DFT results

Calculations on Sr2PtH4 [I4/mmm] with r2SCAN yield an average electron effective mass of 0.39 m_e.

Calculations on octafluoronaphthalene (C10F8) with HISS (remark: doubtful: the k-points may have missed a band edge, or a crossing of bands) yield an average electron effective mass of 6.55 m_e.

With r2SCAN, we obtain for KGdSSe [R3m] an average electron effective mass of 0.54 m_e.

With PBEsol, we obtain for NaLaIn2I6 [R3] (-4.5% strain along the [0001] axis, no transverse cell relaxation) (remark: doubtful: two programs disagree under PBEsol) an average electron effective mass of 2.46 m_e.

Calculations on Mg4CoSTe4 [I-4] with r2SCAN (remark: doubtful) yield an average electron effective mass of 2.45 m_e.

Calculations on Ac2HfN2S2 [I4/mmm] (under uniaxial strain of +1.5% in the [001] direction) with r2SCAN yield an average electron effective mass of 0.42 m_e.

With PBEsol, we obtain for Cs3PSeS2 [Cm] (Cm ordering, 33% unlike pairs) an average electron effective mass of 0.64 m_e.

Calculations on Cs3K2AgSb2 [R-3m] (biaxial ε_∥ = -1.2%, (10-10) plane) with PBEsol yield an average electron effective mass of 0.19 m_e.

With PBEsol, we obtain for SrZrTi2O7 [C2] an average electron effective mass of 1.99 m_e.

With PBEsol, we obtain for monoclinic CaGe2O5 (biaxial ε_∥ = +1.2%, (100) plane) an average electron effective mass of 0.33 m_e.

With HSE06+D3, we obtain for CdClI [P21/m] an average electron effective mass of 0.32 m_e.

With r2SCAN, we obtain for K4WO5 [I4] an average electron effective mass of 0.79 m_e.

Calculations on C10H8N2O2S [P-1] with optB88-vdW (remark: doubtful) yield an average electron effective mass of 4.41 m_e.

Calculations on spinel cadmium gallate [Fd-3m] (P = 4 GPa) with HLE17 yield an average electron effective mass of 0.27 m_e.

With PBEsol, we obtain for CaNaAuGeS4 [C2] an average electron effective mass of 0.59 m_e.

Calculations on In3GaAl3N7 [R3m] with r2SCAN yield an average electron effective mass of 0.17 m_e.